Simulation summary

DFT-PBE run on MgHfOs2C4 [P4mm] finished: DOS near E_F (about ±0.2 eV) = 0.499 states/eV per atom